Compound & Space group & System & Functional & Result \\
\hline
Hg8Cd7TiO16 & C2/m & - & HSE06 & magnetic moment 0.00 μ_B/atom \\
triclinic Bi$_3$RuNb$_{12}$O$_{36}$ & P1 & - & r²SCAN & incompressibility 76 GPa \\
TiTaC2 & P4/mmm & - & r²SCAN & heat of formation -0.90 eV/atom \\
trigonal Y$_2$AgGa$_3$ & P3m1 & - & r²SCAN & volumetric mass density 6.56 g cm⁻³; E$_{compound}$ − E$_{competing}$ phases 27 meV/atom; cohesive energy (E$_{coh}$) 3.92 eV/atom; electronic DOS g(E$_F$) 0.21 per eV per atom \\
(3-1-21)-oriented KZn4Sb3O12 surface & R3 & - & r²SCAN & surface energy 1.22 J m⁻² \\
triclinic Nd$_8$YCr$_7$O$_{24}$ & P$\bar{1}$ & (20$\bar{3}$)-oriented surface & r²SCAN & surface energy 1.49 J m⁻² \\
monoclinic Zr$_6$Sb$_2$N & C2/m & (112)-oriented surface & r²SCAN & E$_{vac}$ − E$_F$ 3.89 eV \\
orthorhombic ScTe$_2$ & Pnma & - & r²SCAN+rVV10 & volumetric mass density 5.33 g cm⁻³; E$_{compound}$ − E$_{competing}$ phases 104 meV/atom; cohesive energy (E$_{coh}$) 4.17 eV/atom \\
Zr3TiO8 & I-42m & face: (1 1 2) & r²SCAN+rVV10 & proportion of the equilibrium crystal habit covered by {112} faces 11 % \\
tetragonal ZrMoN & P4/nmm & (001)-oriented surface & GGA-PBEsol & surface energy 1.58 J m⁻² \\
orthorhombic Y$_2$SiS & Cmcm & - & r²SCAN & heat of formation -1.59 eV/atom \\
orthorhombic MgOsO$_4$ & Cmmm & - & r²SCAN+rVV10 & heat of formation -1.78 eV/atom \\